With HSE06+D3(BJ), we obtain for C22H12S2 (P21) (+3% shear strain between [010] and [100]) (remark: doubtful: the cells may differ in a second way, such as a distortion that only some of them made, so their differences needn't come from the stated change) an electron effective mass of 1.42 m_0.
Calculations on LaSbO4 (No. 88) with HSE06 yield an electron effective mass of 0.46 m_0.
With r2SCAN, we obtain for ZnNbVO6 (No. 8) (remark: doubtful) an electron effective mass of 2.44 m_0.
With PBEsol, we obtain for CaF2 (P42/mnm) an electron effective mass of 0.59 m_0.
Calculations on CsY2TlTe4 (P-6m2) (+2.4% biaxial strain in the (0001) plane) with PBEsol yield an electron effective mass of 0.51 m_0.
With GLLB-SC, we obtain for Mg3Cd3S4Se2 (No. 156) an electron effective mass of 0.23 m_0.
Calculations on C3H5AuFN (No. 11) with PBEsol+D3(BJ) yield an electron effective mass of 1.96 m_0.
Calculations on Ba2Al3GaSe8 (No. 6) with optB86b-vdW yield an electron effective mass of 0.54 m_0.